Simulation summary

Crystal, Space group, System, Theory, Work function [eV], measured
tetragonal Ag₂SrSi₂(112) surface, "I4/mmm, tetragonal", -, DFT-r2SCAN, 3.92, -
orthorhombic PtNiCo₂(010) surface, "Cmcm, orthorhombic", -, DFT-r2SCAN, 4.98, -
hexagonal BiPbSc₃Te(101̄0) surface, "P6₃mc, hexagonal", -, r2SCAN+rVV10, 4.12, -
V4N5, P63/mmc, (0001) surface, DFT-PBEsol, 6.60, -
tetragonal Al₃ZnPd₄(001) surface, "P4/mmm, tetragonal", -, DFT-r2SCAN, 4.03, -
tetragonal Mo₃Ta(111) surface, "P4/nmm, tetragonal", -, DFT-r2SCAN, 4.37, -
C49-TiSi₂(131) surface, -, -, DFT-r2SCAN, 4.49, TiSi2 (Fddd): work function = 4 eV (approximate mid-value of reported values)
orthorhombic Rh₂Si(013) surface, "Pnma, orthorhombic", -, DFT-r2SCAN, 4.84, -
Co7Pt6, R-3m, (01-15) surface, DFT-r2SCAN, 4.71, -
tetragonal NbSr₂O₄(001) surface, "I4/mmm, tetragonal", -, DFT-PBEsol, 2.00, -
trigonal AlGa₂Ni₂(022̄1) surface, "P3̄m1, trigonal", without spin polarization, DFT-r2SCAN, 4.32, -
ThCr2Si2-type Pd₂BaAs₂(112) surface, "I4/mmm, tetragonal", -, DFT-r2SCAN, 3.52, -